Computed values

Compound & Space group & Case & Functional & Remark & Result \\
\hline
β-gallium(III) oxide & - & oxygen-site arsenic (As_O), threefold (two tetrahedral Ga neighbors) O site, charge +1, no free-carrier scattering, 1e20 defects/cm³ & HSE06 (partly with r2SCAN force constants) + T-matrix and Boltzmann transport & the same calculation in r2SCAN missed its lab check on dopants that give free carriers & mean rate of pure mass-difference scattering of phonons by defects at 1.5 THz 0.31 ns⁻¹; mean rate of pure mass-difference scattering of phonons by defects at 2 THz 1.4 ns⁻¹; mean rate of pure mass-difference scattering of phonons by defects at 3 THz 10 ns⁻¹; mean rate of pure mass-difference scattering of phonons by defects at 4 THz 21 ns⁻¹; mean rate of pure mass-difference scattering of phonons by defects at 6 THz 11 ns⁻¹ \\
4H-SiC & P63mc & Fe on Si's site, 4H polytype, hexagonal (h) Si site, neutral, 1e20 defects/cm³ & PBEsol (partly with r2SCAN force constants) + T-matrix and Boltzmann transport & the same calculation in r2SCAN missed its lab check; from a small supercell, whose images affect the defect strongly & mean rate of pure mass-difference scattering of phonons by defects at 2 THz 0.088 ns⁻¹; mean rate of pure mass-difference scattering of phonons by defects at 3 THz 0.53 ns⁻¹; mean rate of pure mass-difference scattering of phonons by defects at 4 THz 2.2 ns⁻¹; mean rate of pure mass-difference scattering of phonons by defects at 6 THz 30 ns⁻¹; mean rate of pure mass-difference scattering of phonons by defects at 8 THz 84 ns⁻¹; mean rate of pure mass-difference scattering of phonons by defects at 12 THz 40 ns⁻¹ \\